Computed values

Y3Mg2Au3Sn in Amm2, #38
functional: r2SCAN
second-order elastic constant C44: 36.5 GPa
second-order elastic constant C55: 49.1 GPa
second-order elastic constant C66: 45.3 GPa

GdTa3O9 in C2/m, #12
functional: r2SCAN
second-order elastic constant C44: 90.2 GPa
second-order elastic constant C55: 121 GPa
second-order elastic constant C66: 61.9 GPa
second-order elastic constant C15: -1.7 GPa
second-order elastic constant C25: 9.0 GPa
second-order elastic constant C35: -36.6 GPa

Sc3TeS in P21/m, #11
functional: r2SCAN
second-order elastic constant C44: 58.1 GPa
second-order elastic constant C55: 37.8 GPa
second-order elastic constant C66: 61.7 GPa
second-order elastic constant C15: 5.2 GPa
second-order elastic constant C25: 0.5 GPa
second-order elastic constant C35: -6.7 GPa

NiAuZn in P21/m
functional: r2SCAN
second-order elastic constant C11: 182 GPa
second-order elastic constant C12: 130 GPa
second-order elastic constant C13: 124 GPa
second-order elastic constant C22: 214 GPa
second-order elastic constant C23: 139 GPa
second-order elastic constant C33: 180 GPa

AlTiW2O8 in P-1, #2
functional: r2SCAN+U
second-order elastic constant C24: -4.4 GPa
second-order elastic constant C25: -30.1 GPa
second-order elastic constant C26: -6.8 GPa
second-order elastic constant C34: -5.5 GPa
second-order elastic constant C35: -26.7 GPa
second-order elastic constant C36: -0.8 GPa

BaCo(CO3)2 in P-1
functional: r2SCAN+U
second-order elastic constant C24: 13.4 GPa
second-order elastic constant C25: -8.7 GPa
second-order elastic constant C26: 1.5 GPa
second-order elastic constant C34: -0.4 GPa
second-order elastic constant C35: 0.3 GPa
second-order elastic constant C36: -1.2 GPa

NaDySe2 in R-3m
functional: r2SCAN+rVV10
second-order elastic constant C11: 101 GPa
second-order elastic constant C12: 25.4 GPa
second-order elastic constant C13: 24.0 GPa
second-order elastic constant C33: 64.2 GPa
second-order elastic constant C44: 27.3 GPa
second-order elastic constant C14: 6.7 GPa

C12H17NOZn in P-1, #2
functional: r2SCAN+rVV10
second-order elastic constant C11: 19.2 GPa
second-order elastic constant C12: 7.4 GPa
second-order elastic constant C13: 4.6 GPa
second-order elastic constant C22: 16.8 GPa
second-order elastic constant C23: 11.2 GPa
second-order elastic constant C33: 19.8 GPa

BaMg2Ag4Zn in R-3m, #166
functional: r2SCAN
second-order elastic constant C11: 80.9 GPa
second-order elastic constant C12: 33.2 GPa
second-order elastic constant C13: 31.2 GPa
second-order elastic constant C33: 71.5 GPa
second-order elastic constant C44: 7.2 GPa
second-order elastic constant C14: -9.4 GPa

Y3Mg3N in Fd-3m, #227
functional: r2SCAN
second-order elastic constant C11: 134 GPa
second-order elastic constant C12: 29.0 GPa
second-order elastic constant C44: 35.7 GPa

La2PdZn3 in Pmm2, #25
functional: r2SCAN
second-order elastic constant C11: 66.6 GPa
second-order elastic constant C12: 44.6 GPa
second-order elastic constant C13: 53.1 GPa
second-order elastic constant C22: 113 GPa
second-order elastic constant C23: 62.9 GPa
second-order elastic constant C33: 110 GPa

La8Rh3Ir2 in C2/m
functional: r2SCAN
second-order elastic constant C11: 70.5 GPa
second-order elastic constant C12: 30.6 GPa
second-order elastic constant C13: 24.5 GPa
second-order elastic constant C22: 68.2 GPa
second-order elastic constant C23: 25.2 GPa
second-order elastic constant C33: 40.6 GPa

PtZnGa2 in Cmcm, #63
functional: r2SCAN
second-order elastic constant C11: 101 GPa
second-order elastic constant C12: 120 GPa
second-order elastic constant C13: 82.1 GPa
second-order elastic constant C22: 233 GPa
second-order elastic constant C23: 76.2 GPa
second-order elastic constant C33: 201 GPa

BaSrNi3 in P3m1, #156
functional: r2SCAN+rVV10
second-order elastic constant C11: 112 GPa
second-order elastic constant C12: 38.3 GPa
second-order elastic constant C13: 6.9 GPa
second-order elastic constant C33: 47.9 GPa
second-order elastic constant C44: 2.2 GPa
second-order elastic constant C14: -0.5 GPa

C28H18Cl6 in P-1, #2
functional: r2SCAN+rVV10
second-order elastic constant C45: 1.8 GPa
second-order elastic constant C46: -1.4 GPa
second-order elastic constant C56: 2.1 GPa

LaRu2AsP in I4mm, #107
functional: r2SCAN
second-order elastic constant C11: 269 GPa
second-order elastic constant C12: 107 GPa
second-order elastic constant C13: 79.9 GPa
second-order elastic constant C33: 113 GPa
second-order elastic constant C44: 49.1 GPa
second-order elastic constant C66: 123 GPa

La3RhGa3Sn2 in P-62m, #189
functional: r2SCAN
second-order elastic constant C11: 85.2 GPa
second-order elastic constant C12: 46.7 GPa
second-order elastic constant C13: 44.7 GPa
second-order elastic constant C33: 130 GPa
second-order elastic constant C44: 54.9 GPa

Hf2Zr3Co2 in C2/m, #12
functional: r2SCAN
second-order elastic constant C11: 173 GPa
second-order elastic constant C12: 68.7 GPa
second-order elastic constant C13: 86.5 GPa
second-order elastic constant C22: 181 GPa
second-order elastic constant C23: 73.8 GPa
second-order elastic constant C33: 183 GPa

GeAsSe in C2/m, #12
functional: r2SCAN+rVV10
second-order elastic constant C46: -4.2 GPa

HfNb2P in Cmcm, #63
functional: r2SCAN
second-order elastic constant C11: 293 GPa
second-order elastic constant C12: 115 GPa
second-order elastic constant C13: 127 GPa
second-order elastic constant C22: 283 GPa
second-order elastic constant C23: 120 GPa
second-order elastic constant C33: 323 GPa

Bi2Ge3Se6 in R3m, #160
functional: r2SCAN+rVV10
second-order elastic constant C11: 72.5 GPa
second-order elastic constant C12: 26.4 GPa
second-order elastic constant C13: 19.0 GPa
second-order elastic constant C33: 36.8 GPa
second-order elastic constant C44: 22.5 GPa
second-order elastic constant C14: -12.0 GPa

Ba2Mg3Zn2 in C2/m, #12
functional: r2SCAN
second-order elastic constant C11: 41.4 GPa
second-order elastic constant C12: 25.3 GPa
second-order elastic constant C13: 13.7 GPa
second-order elastic constant C22: 37.7 GPa
second-order elastic constant C23: 22.5 GPa
second-order elastic constant C33: 37.8 GPa

La6O5N in C2/m, #12
functional: r2SCAN
second-order elastic constant C46: 17.8 GPa

Y5Cu3 in P4/mmm, #123
functional: r2SCAN
second-order elastic constant C11: 103 GPa
second-order elastic constant C12: 38.4 GPa
second-order elastic constant C13: 36.7 GPa
second-order elastic constant C33: 99.8 GPa
second-order elastic constant C44: 30.1 GPa
second-order elastic constant C66: 28.8 GPa